SrLu2O4 (strontium lutetium oxide) (Pnma) (at 600 kelvin) was studied in r²SCAN, where its third-order force as a percentage of the second-order force for classical thermal displacements equals 21, its percent 4-phonon contribution to τ⁻¹ of heat-carrying phonons equals 10 and its 100 × κ_C/(κ_P + κ_C) equals 17.
GaAuMg2Se4 (I-42m) was studied in r2SCAN + spin-orbit coupling (remark: The undoped crystal's own electrons and holes change the coefficient by 10 μV/K or more up to 10¹⁸ per cm³ at 900 K, and the second set's often at heavier doping and lower temperature too. Those values hang on the gap, and on giving electrons and holes the same relaxation time. r2SCAN usually makes a gap too narrow. HSE06 gives these bands a gap of 1.85 eV), where its carrier concentration n = p in the undoped material at 900 K equals 2.7e+16 cm⁻³.